Calculated properties

crystal & symmetry & functional & calculated Eg [eV] \\
\hline
Mg3S2Se & Cc & LAK & 4.14 \\